Computed values

According to r²SCAN with HSE06 band edges, interstitial As (Asᵢ) in zinc blende gallium phosphide (remark: a lower state may be missing; such peaks were too low in GaN) has a luminescence band maximum for radiative capture of a hole by the defect with charge -1 of 1.09 eV.

At the r²SCAN ΔSCF level, an O atom (neighbours In at 2.14 Å (which has 4 O), In at 2.17 Å (6 O), In at 2.37 Å (6 O), In at 2.38 Å (7 O); 2.74 Å from the defect) at an O vacancy holding one H (charge +1; as H on metal; the missing O was bonded to 2 In and 2 Zn; nearest metals Zn at 1.8 Å, Zn at 1.9 Å, In at 2.0 Å, In at 2.6 Å and In at 3.7 Å) in amorphous mixed oxide of indium, gallium and zinc in the atomic proportions 4:2:3 (remark: not checked against measurements; a learned potential made the glass; without the cell's charged background, about 0.2 eV higher per unit of positive charge) shows an O 1s chemical shift in binding energy, referenced to the average of all O sites in the defect-free film of -0.18 eV.

At the r²SCAN+rVV10 level, Me2AlCl on bare Ni(100) (coverage 1.04 per nm², reacted: split into AlCH3 (on Ni), CH3 (on Ni) and Cl (on Ni), 1 Al-C and 1 Al-Cl bonds opened) (remark: this method missed its lab check; counts from the monomer, though the vapour can be largely dimers; other products may be lower) shows a reactive adsorption energy from the gas (negative if exothermic) of -3.05 eV.

According to ωB97M-V/C-PCM//B3LYP-D4, HF-induced splitting of In(OH)F(H₂O)-OIn(OH)₂(H₂O) (In₂O₃ model cluster) at its In–O bond with H₃O⁺ as co-reactant under aqueous conditions (3 additional explicit water molecules, 1 M preassociated etchant, incoming ligand binds to the metal first) (remark: this method missed its lab check; includes the metal's uptake of water; the metal may hold too few waters; forms with a further bridge, which can be much lower, were left out) has a free energy of the pre-reaction complex with respect to the isolated reactants at 25 °C of -108.8 kJ/mol, a free energy of the In–F bond-forming transition state TS1 relative to the isolated reactants at 25 °C of -104.9 kJ/mol, a ΔG of the intermediate vs. separated reactants (bond intact, new ligand other than H2O on the metal, 25 °C) of -152.4 kJ/mol, a Gibbs free energy change ΔG on going from the separated reactants to the second TS (In–O scission) at 25 °C of -109.1 kJ/mol and a G_rel of the product complex (25 °C, reference: infinitely separated reactants) of -113.7 kJ/mol.

At the r²SCAN+rVV10 level, pyridine adsorbed on amorphous HfO2 with 6.7 OH per nm² (0.84 intact molecules per nm²) (remark: one small patch, and a learned potential made the glass) shows a q_ads (Bader, net) of 0.04 e and a ΔE_vac on adsorption of -0.40 eV.

At the r²SCAN with HSE06 band edges level, Al-site Sr (Sr_Al) in α-alumina [R-3c, no. 167] (remark: a further charge may be stable; this method missed its lab check) shows a most positive stable charge of 0.00 e and a lowest thermodynamically stable charge state of -1 e.

At the PBE0-D3(BJ) level, the gas-phase reaction TeMeF → TeMe + F shows a d(Te-F) to the leaving ligand in the reactant of 1.916 Å, a Wiberg-Mayer bond order to the leaving group (total) of 0.66, a relaxed bond force constant k_relaxed for the bond that dissociates of 367 N/m, a total Bader charge of the departing ligand in the reactant complex of -0.68 e and an electronic dissociation energy with fragments kept at their geometries in the reactant of 367 kJ/mol.

According to DFT-HSE06, interstitial B in α-quartz SiO2 [P3221] (in its lowest form at each charge) (remark: not checked against measurements) has a (−1/+1) defect level above the top of the valence band of 4.74 eV, a pressure derivative of the (+1/-1) level position above the valence-band maximum of 17 meV/GPa and a shift per unit pressure of the (+1/-1) trap depth measured from the conduction band edge, E_C − E_T of 88 meV/GPa.

At the DFT-r2SCAN level, interstitial Zn in zinc-blende SiGe [F-43m] (an ordered alloy, net spin 1 μB at charge +1 and 0 μB at charge 0) (remark: such values missed their lab check) shows an emission linewidth at 0 K for electron capture by the +1 charge state of 0.05 eV and a 0 K emission peak width (FWHM) for capture of a VBM hole by the 0 charge state of 0.05 eV.

At the transition-state theory on rev-vdW-DF2//r²SCAN+rVV10 level, the reaction HfCp(OMe)3 → C8H13HfO3* + H* (by C-H scission; HfCp(OMe)3 = (cyclopentadienyl)trimethoxohafnium) at a full inhibitor layer of (dimethylamino)trimethylsilane (bound by SiMe3(NMe2) → SiC5H14N* + ½ H2; 1.9 per nm²), less one molecule per cell, on Ru (0001), bare (10 Pa gas pressure, 1.57 nm² cell) (remark: not checked against measurements; an unconfirmed saddle; assumes that the H is carried off; with estimated vibrations) shows a log10(r_net / s⁻¹) per site at 150 °C, competing reactions neglected of 4.1, a log10(r_net / s⁻¹) per site at 250 °C, competing reactions neglected of 4.1 and a log10(r_net / s⁻¹) per site at 350 °C, competing reactions neglected of 4.1.

At the HSE06 ΔSCF on r²SCAN+rVV10 geometries level, an O atom (in C5HF6O2; bonded to C, and to Ga of the surface) of reacted hexafluoroacetylacetone (enol) (split into C5HF6O2 (on Ga and O) and H (on O)) on bare β-Ga2O3(010) (coverage 0.73 per nm²) (remark: its lab check passed, but had no case like this; the surface is metastable, as it has a lower form; other products may be lower) shows an E_B(O 1s) (adsorbate-free surface E_vac = 0, calibrated to one experimental line) of 537.40 eV and an O 1s binding energy shift relative to the substrate peak of 1.11 eV.

According to r²SCAN+rVV10, one Ir atom on free-standing monolayer h-BN with a single B vacancy, at 4% biaxial tension (where it lands) (remark: this method missed its lab check) has a distance from the sheet's mid-plane of 0.88 Å.